{"formula": "Hf2TaSe6", "sg": "C2/m", "xc": "r2SCAN+rVV10", "elastic stiffness C44 [GPa]": 31.2, "elastic stiffness C55 [GPa]": 35.8, "elastic stiffness C66 [GPa]": 24.8, "elastic stiffness C15 [GPa]": 15.7, "elastic stiffness C25 [GPa]": 7.8, "elastic stiffness C35 [GPa]": 27.9}
{"formula": "Cl2 O3 Si1 Sr2", "sg": "I4/m, tetragonal", "xc": "r2SCAN", "elastic stiffness C16 [GPa]": -5.1}
{"formula": "Cr2 O9 P2", "sg": "Pnma, orthorhombic", "xc": "r2SCAN+U", "elastic stiffness C44 [GPa]": 40.3, "elastic stiffness C55 [GPa]": 16.5, "elastic stiffness C66 [GPa]": 50.4}
{"formula": "Hf1 Li2 O6 Te1", "sg": "R3, rhombohedral", "xc": "r2SCAN", "elastic stiffness C11 [GPa]": 258, "elastic stiffness C12 [GPa]": 47.4, "elastic stiffness C13 [GPa]": 95.1, "elastic stiffness C33 [GPa]": 273, "elastic stiffness C44 [GPa]": 127, "elastic stiffness C14 [GPa]": -29.8}
{"formula": "Dy2BiO2", "sg": "I4/mmm", "xc": "r2SCAN", "elastic stiffness C11 [GPa]": 150, "elastic stiffness C12 [GPa]": 73.8, "elastic stiffness C13 [GPa]": 37.3, "elastic stiffness C33 [GPa]": 122, "elastic stiffness C44 [GPa]": 23.9, "elastic stiffness C66 [GPa]": 63.4}
{"formula": "Au1 Ga3 Mg4", "sg": "P4/mmm, tetragonal", "xc": "r2SCAN", "elastic stiffness C11 [GPa]": 105, "elastic stiffness C12 [GPa]": 24.7, "elastic stiffness C13 [GPa]": 58.1, "elastic stiffness C33 [GPa]": 67.6, "elastic stiffness C44 [GPa]": 34.7, "elastic stiffness C66 [GPa]": 9.6}
{"formula": "Cs2 Na3 O4 Tl1", "sg": "P21/c, monoclinic", "xc": "r2SCAN", "elastic stiffness C44 [GPa]": 17.8, "elastic stiffness C55 [GPa]": 15.5, "elastic stiffness C66 [GPa]": 19.4, "elastic stiffness C15 [GPa]": -0.2, "elastic stiffness C25 [GPa]": 1.6, "elastic stiffness C35 [GPa]": -5.6}
{"formula": "Ba1 F6 In1 V1", "sg": "P3m1, trigonal", "xc": "r2SCAN+U", "elastic stiffness C11 [GPa]": 81.6, "elastic stiffness C12 [GPa]": 42.1, "elastic stiffness C13 [GPa]": 29.9, "elastic stiffness C33 [GPa]": 58.1, "elastic stiffness C44 [GPa]": 20.6, "elastic stiffness C14 [GPa]": -2.0}
{"formula": "Mo1 Ru5 V2", "sg": "Fmm2, orthorhombic", "xc": "r2SCAN", "elastic stiffness C44 [GPa]": 30.6, "elastic stiffness C55 [GPa]": 104, "elastic stiffness C66 [GPa]": 111}
{"formula": "Ag1 La5 S8", "sg": "I-4, tetragonal", "xc": "r2SCAN", "elastic stiffness C11 [GPa]": 112, "elastic stiffness C12 [GPa]": 47.1, "elastic stiffness C13 [GPa]": 43.9, "elastic stiffness C33 [GPa]": 129, "elastic stiffness C44 [GPa]": 28.7, "elastic stiffness C66 [GPa]": 20.4}
{"formula": "Ca2Pt2ZnIn3", "sg": "Cm", "xc": "r2SCAN", "elastic stiffness C44 [GPa]": 57.3, "elastic stiffness C55 [GPa]": 31.1, "elastic stiffness C66 [GPa]": 28.1, "elastic stiffness C15 [GPa]": -3.8, "elastic stiffness C25 [GPa]": -0.1, "elastic stiffness C35 [GPa]": -5.8}
{"formula": "Ag1 Pd4 Te1", "sg": "P21/m, monoclinic", "xc": "r2SCAN", "elastic stiffness C11 [GPa]": 176, "elastic stiffness C12 [GPa]": 90.9, "elastic stiffness C13 [GPa]": 96.9, "elastic stiffness C22 [GPa]": 213, "elastic stiffness C23 [GPa]": 88.2, "elastic stiffness C33 [GPa]": 122}